Compound	System	Theory	Remark	Stable charge state q at E_F = E_V (4H-SiC) [e]	Stable charge state for E_F at the 4H-SiC conduction band minimum [e]
interstitial O near the interface of SiO2 on 4H-SiC(11-20)	0.8 Å into the amorphous SiO2 from interface 1, bonded to 2 Si at charge 0, bonded to 2 Si at charge -2	HSE06	one site in one model; shallow levels aren't counted; includes a wider rearrangement of the stack; the defect moves or rebonds away from this site; its depth differs with its charge	0.00	-2
Si on C's site near the interface of Al2O3 on 4H-SiC(0001)	3.2 Å into the 4H-SiC from interface 2, the C face, (000-1), of 4H-SiC against Al2O3, at a site bonded to 4 Si	HISS	one site in one model; shallow levels aren't counted	1	-2